Computed values

With DD-PBE0 on HSE06 geometries, we obtain for O-site F next to a Sn vacancy (FO–VSn) in rutile tin(IV) oxide (charge -2, spin 1/2, about C1 symmetry, nucleus: Sn with 6 O at 1.93 to 2.12 Å, 2.1 Å from the atom with the most spin) (remark: the isotropic part lacks core polarization) an isotropic ¹¹⁹Sn hyperfine coupling constant A_iso of 159 MHz and a ¹¹⁹Sn dipolar hyperfine coupling T (A∥ = a_iso + 2T) of 6.02 MHz.